Simulation summary

crystal; symmetry; functional; E_f [eV atom⁻¹]
Mg2Co4As3P; Amm2; MACE-MPA-0 (machine-learned potential); -0.33